DFT results

- A1 (fcc) Cu as an ideal crystal, pure uniaxial strain normal to (55-1) at 0 K, in the smallest cell, which cannot slip: RPBE (remark: not checked against measurements) ideal tensile strength (the highest normal stress) 16.6 GPa
- Mo [No. 229], ordered alloy with yttrium at a site fraction x = 1/16 on the molybdenum sublattice, charge-neutral Mo15Y cell with Pm-3m symmetry, uniaxial tensile loading along [100], all other stress components relaxed to zero: RPBE (remark: not checked against measurements; earlier instabilities weren't tested) ideal tensile strength (first peak of the true stress) 21.9 GPa, engineering tensile strain at the peak stress 12.5 %, change in the ideal tensile strength from the pure host's -20.2 %